With r2SCAN meta-GGA, we obtain for Li2TcF6 (P-31m) a volumetric mass density of 4.00 g/cm3, a ΔE vs. competing phases of -75 meV/atom and an atomization energy per atom of 4.47 eV/atom.
With r2SCAN meta-GGA, we obtain for orthorhombic UNiGa₂ (Cmcm) a volume per atom of 17 A^3/atom.
With r2SCAN meta-GGA, we obtain for trigonal Mg₄NiS₅ (P3̄m1) (remark: the magnetic order is undecided) a net spin moment of 0.2 μB per atom.
Calculations on LaScS3 (Pnma) with r²SCAN+rVV10 yield a ΔE for S(s) release of 2.63 eV/atom and a first-step mass loss due to S release of 2.9 %.
With DFT (PBE), we obtain for SrScO3 (Pnma) an E_f of -2.8 eV/atom.
Calculations on LiMnCrSe2 (P-4m2) with r2SCAN meta-GGA yield a calculated minimum direct band gap of 0.81 eV.
With r2SCAN meta-GGA, we obtain for SrNb3O6 (P6322) an E_f of -2.8 eV/atom.
With r²SCANh, we obtain for monoclinic ordered CaMg₁.₅Zn₀.₅P₂ (Pm) a calculated E_g of 2.1 eV.
With r2SCAN meta-GGA, we obtain for Be3Cl2F4 (C2/c) a volume per atom of 15 A^3/atom.
With r²SCAN+U, we obtain for orthorhombic potassium vanadium trifluoride (KVF₃) (C222₁) an E_f of -3.0 eV/atom.
Calculations on orthorhombic MgMnS₂ (P222₁) with a study of an altermagnet's splitting in HSE06 (with r²SCAN's k-mesh correction) (remark: from a coarse k-mesh) yield a HSE06-calculated average altermagnetic (AM) splitting of opposite-spin bands of 0.107 eV.
With HSE06 hybrid DFT, we obtain for orthorhombic Na₂PdTe₂ (Cmc2₁) an E_f of -0.8 eV/atom.
With HSE06 hybrid DFT, we obtain for SrSiOS2 (P212121) a calculated minimum direct band gap of 5.04 eV.
With HSE06 hybrid DFT, we obtain for tetragonal Sr₂ScO₃I (P4/nmm) a calculated minimum direct band gap of 4.98 eV.
Calculations on orthorhombic NiRuTaTe₂ (Pnma) with r²SCAN+rVV10 yield a volumetric mass density of 9.81 g/cm3, a ΔE vs. competing phases of 66 meV/atom, an atomization energy per atom of 5.33 eV/atom and an electronic density of states at the Fermi level N(E_F) of 0.52 per eV per atom.
With r²SCAN+U+rVV10, we obtain for Co2(AsO4)F (I41/amd) a maximum magnetic moment on an individual atom of 2.62 μB, a J_s of 0.00 T and an energy of the lowest non-ferromagnetic order relative to the ferromagnetic state of -11 meV per magnetic atom.
Calculations on tetragonal Cs₃CoCl₅ (I4/mcm) with r²SCAN+U (remark: the magnetic order is undecided) yield a maximum magnetic moment on an individual atom of 2.58 μB, a J_s of 0.11 T and an energy of the lowest non-ferromagnetic order relative to the ferromagnetic state of 0.0 meV per magnetic atom. Experimentally, it has an ordered moment of 3.2 μB (tetragonal, for Co, neutron diffraction).
With DFT (PBE), we obtain for cubic YAlF₆ (Fm3̄m) (spin polarisation off) a calculated minimum direct band gap of 7.35 eV.
With r2SCAN meta-GGA, we obtain for cubic TiFe₃Co₈Al₄ (Pm3̄m) a volumetric mass density of 7.13 g/cm3, a ΔE vs. competing phases of 12 meV/atom, an atomization energy per atom of 4.86 eV/atom and an electronic density of states at the Fermi level N(E_F) of 0.16 per eV per atom.
Calculations on HfIrH (Cmcm) (no spin) with r2SCAN meta-GGA yield a volumetric mass density of 16.04 g/cm3, an atomization energy per atom of 5.92 eV/atom and an electronic density of states at the Fermi level N(E_F) of 0.345 per eV per atom.
With r2SCAN meta-GGA, we obtain for rhombohedral LuMg₂Rh₅Bi₂ (R3̄m) a net spin moment of 0.2 μB per atom.
Calculations on tetragonal Na₂SrTiO₄ (I4̄) with r²SCANh yield a net spin moment of 0.0 μB per atom.
With r²SCAN+U, we obtain for monoclinic LiCa₃VO₅ (C2) a volumetric mass density of 3.51 g/cm3 and a ΔE vs. competing phases of 89 meV/atom.
Calculations on orthorhombic VMnSi₄ (Cmmm) with r2SCAN meta-GGA yield an E_f of -0.3 eV/atom.